the aqueous reaction CH3C(O)OOH + H16OSi10 (SMILES O[SiH]1[SiH]2[SiH2][SiH]3[SiH2][SiH]([SiH2]2)[SiH2][SiH]1[SiH2]3) → CH3COOH + H16O2Si10 (SMILES O[Si]1(O)[SiH]2[SiH2][SiH]3[SiH2][SiH]([SiH2]2)[SiH2][SiH]1[SiH2]3), undissociated molecules at 1 mol/L in pure water, no explicit solvent by DLPNO-CCSD(T)/CBS//B3LYP-D4 plus ωB97M-V/SMD solvation (remark: checked against only a few measurements) → G(products) − G(reactants) at 25 °C -442.5 kJ/mol
a-Ga₂O₃:O_i, site that forms a peroxide in charge state 0, with O–Ga bond lengths of 1.97 and 1.98 Å for one O and 1.94 and 1.95 Å for the other, E_F at the CBM, referenced to ½O₂ by DD-PBE0 (remark: a learned potential made the glass; not checked against measurements, and a related check on crystals missed; a single hole may be bound too weakly; one site in one model) → ΔE_f (charge -1) -0.85 eV
gas-phase ion-pair formation e⁻ + Ir(MeCp)(CO) → Ir(CO)⁺ + MeCp⁻ + e⁻ by PBE0-D3(BJ)//ωB97X-D3(BJ) (remark: not checked against measurements; a ground state's spin is unsure) → 0 K thermochemical limit for the reaction 10.22 eV
amorphous indium-gallium oxide (1:1 In:Ga), In atom (bonded to 6 O; 3.80 Å from the defect) at an O vacancy holding one H (charge +1; as H on metal; the missing O was bonded to 3 In and 1 Ga; nearest metals Ga at 1.8 Å, In at 2.3 Å, In at 2.4 Å, Ga at 3.2 Å and In at 3.3 Å) by r²SCAN (remark: not checked against measurements; a learned potential made the glass; without the cell's charged background, about 0.2 eV higher per unit of positive charge; with the core hole its sign may differ) → initial-state In 1s core-level binding energy shift relative to the In average in the defect-free film 0.21 eV, initial-state indium 1s core-electron binding energy minus that of the same atom without the defect 0.27 eV